With r2SCAN+rVV10, we obtain for NiCrTe2 (space group P21/c) a ΔHf of -0.26 eV per atom. Calculations on WPt (space group P4/mmm) with DFT-r2SCAN yield a V/N of 15.3 Å3/atom. Calculations on Li8Fe4O11 (space group P1) with DFT-r2SCAN yield a shear modulus G of 61 GPa and a Young's modulus E of 151 GPa. Calculations on a V_Cu (q = 0) center in AgCuZnSiTeS3 (space group P1) with DFT-r2SCAN yield a net moment change per monovacancy (ΔM_vac) of 0.00 μB. With DFT-r2SCAN, we obtain for LaNb7O12 (space group P21/c) a r2SCAN electronic dielectric constant of 9.78. With DFT-r2SCAN, we obtain for the K2NaCl3 (10-12) surface (space group P-3m1) a γ_surf of 0.15 J/m^2. Calculations on the Ca2MnF6 (01-12) surface (space group P-3m1) with r2SCAN+U yield a γ_surf of 0.55 J/m^2. Calculations on Ba7CdGa32O56 (space group C2) with DFT-r2SCAN yield a net magnetic moment μ of 0.00 Bohr magnetons per atom. With r2SCAN+rVV10, we obtain for LaRhI (space group P-3m1) a crystallographic density Dx of 6.49 g/cm3, an energy relative to competing phases of 4 meV per atom, a cohesive energy of 5.04 eV per atom and a density of states at the Fermi energy of 0.05 per eV per atom. Calculations on the (111) surface of Ni2NbSn (space group Fm-3m) (no spin) with DFT (LDA) yield a workfunction of 4.99 eV. Calculations on the B2 ScIr (110) surface with r2SCAN+rVV10 yield a γ_surf of 2.38 J/m^2. Calculations on the Ti2Co3Pt3 (001) surface (space group Pmmm) with DFT-r2SCAN yield an adsorption energy E_ads of H at the r2SCAN level of -0.67 eV.